Calculated properties

When an H atom (neighbours In at 1.80 Å (which has 5 O), In at 2.25 Å (5 O), In at 2.35 Å (5 O); nearest O at 2.28 and 2.45 Å) at an O vacancy holding one H (charge -1; as H on metal; the missing O was bonded to 3 In and 1 Ga; nearest metals Ga at 1.5 Å, Zn at 1.9 Å, Ga at 2.2 Å, Zn at 3.2 Å and Ga at 3.3 Å) in InGaZnO4 in the amorphous phase is calculated with r²SCAN (remark: such values missed their lab check, which had only other elements; a learned potential made the glass; metals trap two of the electrons, and in HSE06 such forms are almost never as stable as charge +1), the C_Q(²H) is 0.041 MHz and the electric field gradient asymmetry parameter is 0.13.